gas-phase dissociative electron attachment e⁻ + BMe2(OH) → BMe2 + OH⁻
functional: ωB97M-V//ωB97X-D3(BJ)
remark: not checked against measurements
thermochemical threshold energy at 0 K: 4.72 eV

dissociative (e,2e) reaction of gas-phase SnO(OH) leading to neutral Sn(OH) and the O⁺ ion
functional: ωB97M-V//ωB97X-D3(BJ)
remark: not checked against measurements
thermochemical threshold energy at 0 K: 17.33 eV

the gas-phase ion-pair formation e⁻ + ZnPh → Zn⁺ + Ph⁻ + e⁻
functional: r2SCAN-D4//ωB97X-D3(BJ)
remark: not checked against measurements
thermochemical threshold energy at 0 K: 9.63 eV

gas-phase dissociative ionization e⁻ + MoCl2(NMe2) → MoCl2⁺ + NMe2 + 2 e⁻
functional: B2GP-PLYP-D3(BJ)//ωB97X-D3(BJ)
remark: not checked against measurements
thermochemical threshold energy at 0 K: 12.11 eV

the gas-phase dissociative electron attachment e⁻ + CClI → CI + Cl⁻
functional: ωB97M-V//ωB97X-D3(BJ)
remark: not checked against measurements
thermochemical threshold energy at 0 K: -0.13 eV

gas-phase dissociative ionization e⁻ + Sn(NMe2) → Sn⁺ + NMe2 + 2 e⁻
functional: r2SCAN-D4//ωB97X-D3(BJ)
remark: not checked against measurements
thermochemical threshold energy at 0 K: 9.69 eV

gas-phase dissociative ionization e⁻ + NiCl2(OMe2) → NiCl(OMe2) + Cl⁺ + 2 e⁻
functional: B2GP-PLYP-D3(BJ)//ωB97X-D3(BJ)
remark: not checked against measurements; the double hybrid and the other functionals disagree
thermochemical threshold energy at 0 K: 15.71 eV

the gas-phase dissociative electron attachment e⁻ + 4-CF3C6H4NH2 → C7H4F3 (SMILES FC(F)(F)c1cc[c]cc1) + NH2⁻, parent molecule: 4-(trifluoromethyl)aniline
functional: ωB97M-V//ωB97X-D3(BJ)
remark: not checked against measurements
thermochemical threshold energy at 0 K: 3.92 eV

I⁻ production by DEA to gas-phase SOI₂ with SOI as the neutral fragment
functional: r2SCAN-D4//ωB97X-D3(BJ)
remark: not checked against measurements
thermochemical threshold energy at 0 K: -1.89 eV

dissociative attachment process e + PbOCl → Cl + PbO⁻ in the gas phase
functional: PBE0-D3(BJ)//ωB97X-D3(BJ)
remark: not checked against measurements
thermochemical threshold energy at 0 K: 1.26 eV

gas-phase dissociative ionization e⁻ + Ir(iPr-amd)(CO)2 → Ir(CO)2⁺ + iPr-amd + 2 e⁻, iPr-amd: N,N'-diisopropylacetamidinato
functional: PBE0-D3(BJ)//ωB97X-D3(BJ)
remark: not checked against measurements; a ground state's spin is unsure
thermochemical threshold energy at 0 K: 12.96 eV

gas-phase dissociative electron attachment e⁻ + SbH2(SiMe3) → SbH(SiMe3) + H⁻
functional: r2SCAN-D4//ωB97X-D3(BJ)
remark: not checked against measurements
thermochemical threshold energy at 0 K: 2.04 eV